First-principles data

We ran GGA-PBEsol on a (101)-oriented film of Au3 Mg1 Zr2 (~12 Å thick ({301} of the parent tetragonal lattice), outermost Au replaced by Ag) and found that its calculated band gap is 0.00 eV.
When the O1 Sc2(001) surface (I4₁/amd) (film 12.0 angstroms in thickness) is calculated with HSE06, the calculated band gap is 0.00 eV.
We ran HSE06 on the Ga1 In2 N5 Sc2(010) surface (Immm) (film 6.8 angstroms in thickness) and found that its calculated band gap is 1.58 eV.
When the Ag1 Pd1 Zr4(110) surface (P4/mmm) (film 9.3 angstroms in thickness) is calculated with HSE06, the calculated band gap is 0.00 eV.
We ran LDA on KMnCl₃ (potassium manganese chloride) (P4/mbm) (remark: not the ground state) and found that its calculated band gap is 0.65 eV.
We ran EV93 on the Ir2 Rh1(100) surface (I4/mmm) (film 6.7 angstroms in thickness) and found that its calculated band gap is 0.00 eV.
We ran HSE06 on the Cu1 Rh4(110) surface (I4/m) (film 12.6 angstroms in thickness) and found that its calculated band gap is 0.00 eV.
When Ba2 Bi2 Mg1 (Cmc2₁) is calculated with HSE06, the calculated band gap is 0.91 eV.